With PBEsol, we obtain for substitutional Sn on the Ta site (site 2 of 2) in LaLuTa2O8 (lanthanum lutetium tantalum oxide) (P2, No. 3) (1 of 4 replaced) a cell spin magnetic moment of 1 μ_B and a largest atomic spin magnetic moment of 0.213 μ_B.
With PBEsol+SOC, we obtain for the (1 1 0) surface of BeOsSi (beryllium osmium silicide) (I4mm, No. 107) (10.5 Å thin film) (remark: doubtful: it includes the strain energy of another functional's geometry) a γ_surf of 2.41 J/m2.
With HISS, we obtain for the intermetallic Sc3AgIn2 (1 1 0) surface (P4/mmm, No. 123) (7.1 Å thin film) (remark: doubtful) a DOS within ~0.2 eV of EF of 0.538 states/eV per atom.
With HISS, we obtain for the (100) surface of Ca2MgS3 (Immm) (11.6 Å film) (remark: doubtful: it includes the strain energy of another functional's geometry) a γ_surf of 1.01 J/m2.